DFT results

| formula | symmetry | system | method | remark | shortest Ge–Ge bond in the dislocation core [Å] | d_max(Ge–Ge) at the core [Å] |
|---|---|---|---|---|---|---|
| Ge | #227 | vacancy-type Frank partial dislocation, Burgers vector 1/3⟨111⟩, line along ⟨110⟩, fault plane (111), core structure: 5/7 ring, with every atom fourfold, dipole array with cores 17 Å apart | r2SCAN | not checked against measurements; the cell has little or no gap, so it may not be converged | 2.36 | 2.69 |